Ru(0001), with a quarter layer of O in hcp hollows (2×2), surface Ru atom (bonded to 9 Ru, and to Cl of the adsorbate; 1.2 Å below the adsorbate-free surface's top heavy atom; one of 3 alike) beside reacted InCl3 (split into In (on Ru) and 3 × Cl (on Ru)), coverage 0.99 per nm² / RPBE ΔSCF on r²SCAN+rVV10 geometries (remark: its lab check passed, but had no case like this; other products may be lower) / Ru 3d5/2 binding energy (referenced to the Fermi level, calibrated to one measured line) 279.77 eV / Ru 3d5/2 core-level shift with respect to the substrate line -0.22 eV
RuAl(110) (clean surface), surface Ru atom (bonded to 6 Al and 4 Ru, and to I of the adsorbate; 0.1 Å above the adsorbate-free surface's top heavy atom; one of 2 alike) beside intact adsorbed SiH2I2, coverage 1.00 per nm² / RPBE ΔSCF on r²SCAN+rVV10 geometries (remark: its lab check passed, but had no case like this; its calibration, in a metal, may not carry over; at best metastable, as a reacted form is lower) / Ru 3d5/2 binding energy (referenced to the Fermi level, calibrated to one measured line) 278.81 eV